Computed values

When a neutral missing yttrium atom in Au2GaMg3Y3 (space group P-62m) (cell size N_atoms = 27) is calculated with HSE06 hybrid DFT, the density of states within about 0.4 eV of the Fermi energy is 0.557 states/eV per atom.
When Ba5Ga2SrZn6 (space group P1) (widely separated impurity pair) is calculated with r2SCAN meta-GGA, the density of states within about 0.4 eV of the Fermi energy is 0.771 states/eV per atom and the pair binding energy (negative = bound) is -0.010 eV.
When AlIn2 (space group C2/c) is calculated with TASK (remark: doubtful), the density of states within about 0.4 eV of the Fermi energy is 0.370 states/eV per atom.
We ran r2SCAN meta-GGA on a neutral titanium interstitial in AlTi3Zr2 (space group P-62c) (cell size N_atoms = 36) and found that its density of states within about 0.4 eV of the Fermi energy is 1.029 states/eV per atom.
When a substitutional boron impurity at the carbon site (site 1 of 8) in C8NbSi4Zr3 (space group Pm) (site fraction 1/16) is calculated with AM05, the density of states within about 0.4 eV of the Fermi energy is 0.172 states/eV per atom.
We ran DFT (PBEsol) on a neutral hafnium-on-barium antisite defect in As2BaHf (space group R-3m) (cell size N_atoms = 28) and found that its density of states within about 0.4 eV of the Fermi energy is 0.268 states/eV per atom.
When Ag2BaBiP (space group P4/nmm) is calculated with DFT (PBEsol), the density of states within about 0.4 eV of the Fermi energy is 0.249 states/eV per atom.
In experiments on Cu2Ge2Pr (I4/mmm), the ordered moment is 2.53 μB (for Pr). When Cu2Ge2Pr (space group I4/mmm) is calculated with r2SCAN meta-GGA, the density of states within about 0.4 eV of the Fermi energy is 0.471 states/eV per atom, the spin polarization near E_F is 39.87 % and the largest local magnetic moment (spin contribution) is 1.962 Bohr magnetons.